DFT results

triclinic Rh₂Ga₁₃ [P1̄] | r2SCAN meta-GGA | density of electronic states at εF: 0.23 per eV per atom
4H-barium manganite | r2SCAN+U | manganese electric field gradient (Vzz): -0.75 ×10²¹ V/m² | Mn-site field-gradient asymmetry parameter: 0.00 | magnitude of the Mn quadrupole coupling constant: 6.00 MHz | frequency of the uppermost Mn NQR line: 1.80 MHz
monoclinic AgZrVO₅ [C2/c] | r2SCAN meta-GGA | E_hull: 37 meV/atom | E_coh: 5.95 eV atom⁻¹ | density: 4.75 g/cm^3
YZr3Fe8 [R3m] | r2SCAN meta-GGA | average net Bader charge per Y atom: 1.43 e | average net Bader charge per Zr atom: 1.29 e | average net Bader charge per Fe atom: -0.66 e
monoclinic Cr₂TiO₅ [C2/c] | r2SCAN+U | electron density-of-states effective mass: 5.9 m0 | 300 K effective density of conduction-band states NC: 3.6e+20 per cm³ | energy distance to the next-lowest conduction band with the same spin orientation: 0.00 eV | hole mass: 15 m0 | mdh*: 18 m0 | valence-band effective DOS at 300 K: 1.9e+21 per cm³
monoclinic La₂Te₄O₁₁ [C2/c] | r2SCAN meta-GGA | valence-band hole effective mass at an angle of 2° to the reciprocal axis c*: 1.1 m0 | hole effective mass along the b axis: 2.7 m0 | hole band mass in a direction inclined at 2° to [100]: 5.0 m0
monoclinic Ba₆PN₂I₃ [C2/m] | r2SCAN+rVV10 | Ba 5p orbital occupancy per atom: 6.0 | DOS-weighted average of E − E_VBM over occupied Ba 5p states: -12.73 eV | P 3p orbital occupancy per atom: 4.8 | DOS-weighted average of E − E_VBM over occupied P 3p states: -0.56 eV | N 2p orbital occupancy per atom: 4.8 | DOS-weighted average of E − E_VBM over occupied N 2p states: -0.41 eV
tetragonal Y₂ScZnO [P4/mmm] | r2SCAN meta-GGA | magnitude of the O quadrupole coupling constant: 0.191 MHz | frequency of the uppermost O NQR line: 0.057 MHz
rhombohedral Sr₂NiIrZn₆ [R3̄m] | r2SCAN meta-GGA | real part of the relative permittivity at 633 nm: 1.7 | imaginary permittivity ε″ at 633 nm: 11
Lu2S3 [Pnma] | r2SCAN meta-GGA | E_hull: 56 meV/atom | E_coh: 5.77 eV atom⁻¹ | density: 7.29 g/cm^3; vs experiment: Lu2S3 (rhombohedral, R-3c): density 6.26 g/cm³ (298 K)
SrCaCuTe3 [Cmcm] | r2SCAN+rVV10 | imaginary part of the interband dielectric function at 3 eV: 1.0 | imaginary part of the interband dielectric function at 5 eV: 7.7
orthorhombic Ti₆PdC₄ [Cmcm] | r2SCAN meta-GGA | R(450 nm): 48 % | R(550 nm): 46 % | R(633 nm): 45 % | R(650 nm): 45 %
tetragonal ZrAg₄Zn₅ [P4/mmm] | r2SCAN meta-GGA | volume: 16.1 Å³ per atom
trigonal YHfSbO₆ [P3̄1c] | r2SCAN meta-GGA | closest Sb–O contact distance: 1.99 angstrom | closest Hf–O contact distance: 2.09 angstrom | closest Y–O contact distance: 2.31 angstrom
orthorhombic MnAlF₅ [Immm] | r2SCAN+U | calculated lowest direct bandgap: 4.85 eV
Bi2Te2S [P21/m] | r2SCAN+rVV10 | bulk elastic modulus: 35 GPa
tetragonal Ag₃Au [I4/mmm] | r2SCAN meta-GGA | imaginary part of the interband dielectric function at 0.5 eV: 44 | imaginary part of the interband dielectric function at 0.75 eV: 33 | imaginary part of the interband dielectric function at 1 eV: 9.7 | imaginary part of the interband dielectric function at 1.25 eV: 4.5 | imaginary part of the interband dielectric function at 1.5 eV: 2.5 | imaginary part of the interband dielectric function at 2 eV: 1.0
orthorhombic ScMoB₂ [Amm2] | r2SCAN meta-GGA | average interband contribution to Im(ε) in the 800–2500 nm range: 8.6
rhombohedral Li₆AuSn [R3̄m] | r2SCAN meta-GGA | free-carrier plasma energy without interband screening: 4.35 eV | minimum unscreened plasma energy over polarizations: 2.96 eV | lowest plasmon excitation energy: 10.31 eV | localised surface plasmon Q factor (−ε1/ε2) for 633 nm light: 0.61 | solar absorptance αs (opaque): 39 % | visible transmittance T_vis at a film thickness of 10 nm: 37 %
rhombohedral Ba₆P₃N [R3̄] | r2SCAN+rVV10 | electron density-of-states effective mass: 0.34 m0 | 300 K effective density of conduction-band states NC: 5e+18 per cm³ | E_CB2 − E_CB1: 0.37 eV | hole mass: 13 m0 | mdh*: 10 m0 | valence-band effective DOS at 300 K: 8e+20 per cm³
FeIrBr6 [P-31c] | r2SCAN+U+rVV10 shifted to the HSE06 gap | refractive index for 589 nm light polarised normal to the c axis: 2.96 | c-axis refractive index at 589 nm: 2.48
tetragonal Ta₆MnFe [I4/mmm] | r2SCAN meta-GGA | worst-axis resistivity scaling figure of merit ρ0 × λ: 24.5 ×10⁻¹⁶ Ω m²
orthorhombic KFe₂S₃ [Cmcm] | HSE06 hybrid DFT | calculated bandgap: 2.38 eV
monoclinic Rb₂PbPuSe₄ [P2/m] | r2SCAN+rVV10 | calculated bandgap: 0.31 eV